First-principles data

| Compound | Symmetry | Case | Theory | Remark | Result |
|---|---|---|---|---|---|
| gas-phase reaction e + SO2F → SO2 + F⁺ + 2e | - | - | CCSD(T)//ωB97X-D3(BJ) | not checked against measurements | 0 K thermochemical threshold energy 19.03 eV |
| zinc-blende GaAs | F-43m | Cr on Ga's site, charge -1, 4 unpaired electrons, no free-carrier scattering, 1e20 defects/cm³ | r2SCAN + T-matrix and Boltzmann transport | this method missed its lab check on dopants that give free carriers; the defect's scattering is probably a little low; leaves out scattering by the defect's spin or reorientation; rough, as its electronic state depends on the k-points; sensitive to a small gap between the defect's levels | average defect scattering rate of 0.5 THz phonons from the force-constant difference alone 2.2 ns⁻¹; average defect scattering rate of 1 THz phonons from the force-constant difference alone 280 ns⁻¹; average defect scattering rate of 1.5 THz phonons from the force-constant difference alone 130 ns⁻¹; average defect scattering rate of 2 THz phonons from the force-constant difference alone 84 ns⁻¹; average defect scattering rate of 3 THz phonons from the force-constant difference alone 52 ns⁻¹; average defect scattering rate of 4 THz phonons from the force-constant difference alone 8.2 ns⁻¹ |
| Si dangling bond (three Si back bonds) near the interface of Al2O3/SiO2/Si(001) | - | 0.7 Å into the Si from interface 4, the lower (001) face of Si against SiO2 | HSE06 | one site in one model; one charge is only metastable; this method failed its lab check | E_t − E_v (+1/0), Si -0.02 eV; CTL (+1/0) depth below the Si CBM 1.14 eV; thermodynamic transition level ε(+1/0) relative to the valence band maximum of amorphous Al2O3 3.15 eV; (+1/0) charge transition level below the CBM of amorphous Al2O3 2.29 eV; thermodynamic transition level ε(+1/0) relative to the valence band maximum of amorphous SiO2 3.64 eV; (+1/0) charge transition level below the CBM of amorphous SiO2 3.84 eV |
| amorphous InGaZnO4 (cooled at 270 K/ps) | - | O atom (of a hydroxyl; neighbours Ga at 1.89 Å (which has 5 O), In at 2.27 Å (6 O), Ga at 2.31 Å (5 O); H at 1.002 Å; 1.0 Å from the defect) at interstitial H (charge +1; as a hydroxyl; nearest metals Ga at 2.5 Å, Ga at 2.6 Å, Ga at 2.7 Å, In at 2.8 Å and Zn at 2.8 Å) | HSE06 ΔSCF on r2SCAN geometries | a learned potential made the glass; without the cell's charged background, about 0.2 eV higher per unit of positive charge | O 1s BE shift vs. mean O BE of the defect-free film 1.27 eV |